{"formula": "GaN", "case": "Na incorporated on the Ga sublattice (NaGa), charge +1, spin 3/2, about C3v symmetry, nucleus: Ga with 4 N at 1.91 to 1.96 Å, 3.35 Å from the atom with the most spin, mean of 3 alike", "xc": "DFT-HSE06", "CQ(⁶⁹Ga) [MHz]": -10.7, "η": 0.06, "spin-up minus spin-down electron count in the atom's Voronoi cell [electrons]": -0.003, "s contribution to the site's PAW-sphere spin magnetisation [electrons]": -0.002, "PAW-sphere p spin population of the atom [electrons]": -0.003, "d-projected spin magnetization within the atom's PAW sphere [electrons]": 0.003}